Simulation summary

- TiWZr<sub>2</sub>Te<sub>8</sub> [C2/m, No. 12], (100) biaxial strain, ε<sub>∥</sub> = -4.5%, ε<sub>⊥</sub> = 0: r2SCAN+rVV10 mean distance to the nearest neighbour 2.766 Å, shortest distance from Zr to its first shell of neighbours 2.818 Å, longest distance from Zr to its first shell of neighbours 2.857 Å